formula  space group  functional  result
Mo₅GeB₂  I4/mcm, #140  r²SCAN  number of electrons in occupied 4d states per Mo atom 5.2; occupied Mo 4d band centre relative to E_F -3.30 eV; number of electrons in occupied 4s states per Ge atom 1.2; occupied Ge 4s band centre relative to E_F -10.39 eV; number of electrons in occupied 4p states per Ge atom 2.8; occupied Ge 4p band centre relative to E_F -4.46 eV
C₁₄H₁₉NO₂  P2₁, #4  r2SCAN+rVV10  number of electrons in occupied 2p states per N atom 3.4; occupied N 2p band center relative to the valence band maximum -4.52 eV
Ir₃Yb₅  P4/ncc, #130  r²SCAN  number of electrons in occupied 5d states per Yb atom 1.8; occupied Yb 5d band centre relative to E_F -2.41 eV; number of electrons in occupied 4f states per Yb atom 13.5; occupied Yb 4f band centre relative to E_F -0.85 eV; number of electrons in occupied 5d states per Ir atom 8.2; occupied Ir 5d band centre relative to E_F -2.23 eV
beta-K2SO4-type ZnCs₂Cl₄  -  r2SCAN+rVV10  number of electrons in occupied 5p states per Cs atom 6.0; occupied Cs 5p band center relative to the valence band maximum -5.99 eV; number of electrons in occupied 3d states per Zn atom 10; occupied Zn 3d band center relative to the valence band maximum -4.69 eV; number of electrons in occupied 3p states per Cl atom 5.7; occupied Cl 3p band center relative to the valence band maximum -1.03 eV
MnZn₂S₃  Cc, #9  r²SCAN  number of electrons in occupied 3d states per Zn atom 10; occupied Zn 3d band center relative to the valence band maximum -6.31 eV; number of electrons in occupied 3d states per Mn atom 5.3; occupied Mn 3d band center relative to the valence band maximum -2.22 eV; number of electrons in occupied 3p states per S atom 5.2; occupied S 3p band center relative to the valence band maximum -2.77 eV
Sr2PdGa10  I4/mmm  r²SCAN  number of electrons in occupied 4d states per Pd atom 9.2; occupied Pd 4d band centre relative to E_F -3.86 eV; number of electrons in occupied 4s states per Ga atom 1.1; occupied Ga 4s band centre relative to E_F -6.62 eV; number of electrons in occupied 4p states per Ga atom 2.2; occupied Ga 4p band centre relative to E_F -3.42 eV
Y4MgPd5  P4/mmm  r²SCAN  number of electrons in occupied 4d states per Y atom 2.0; occupied Y 4d band centre relative to E_F -2.47 eV; number of electrons in occupied 4d states per Pd atom 9.3; occupied Pd 4d band centre relative to E_F -3.35 eV
C₉H₁₀F₆O₅  P2₁, #4  r2SCAN+rVV10  number of electrons in occupied 2p states per C atom 2.3; occupied C 2p band center relative to the valence band maximum -5.35 eV; number of electrons in occupied 1s states per H atom 0.7; occupied H 1s band center relative to the valence band maximum -5.07 eV; number of electrons in occupied 2p states per O atom 4.6; occupied O 2p band center relative to the valence band maximum -3.60 eV
AuRuY₂  Fm3̄m, #225  r²SCAN  number of electrons in occupied 4d states per Y atom 2.1; occupied Y 4d band centre relative to E_F -2.40 eV; number of electrons in occupied 4d states per Ru atom 7.6; occupied Ru 4d band centre relative to E_F -1.64 eV; number of electrons in occupied 5d states per Au atom 9.5; occupied Au 5d band centre relative to E_F -5.27 eV
FeLa₂GeO₆  P1̄, #2  r2SCAN+U  number of electrons in occupied 5d states per La atom 1.1; occupied La 5d band center relative to the valence band maximum -4.27 eV; number of electrons in occupied 4f states per La atom 0.2; occupied La 4f band center relative to the valence band maximum -3.42 eV; number of electrons in occupied 3d states per Fe atom 6.2; occupied Fe 3d band center relative to the valence band maximum -3.48 eV
ZnCo₃Cr₂  P4/mmm, #123  r²SCAN  number of electrons in occupied 3d states per Cr atom 5.2; occupied Cr 3d band centre relative to E_F -2.16 eV; number of electrons in occupied 3d states per Co atom 7.8; occupied Co 3d band centre relative to E_F -2.18 eV; number of electrons in occupied 3d states per Zn atom 10; occupied Zn 3d band centre relative to E_F -7.20 eV
CuPdLa₆  I4/mmm, #139  r²SCAN  number of electrons in occupied 3d states per Cu atom 9.7; occupied Cu 3d band centre relative to E_F -2.97 eV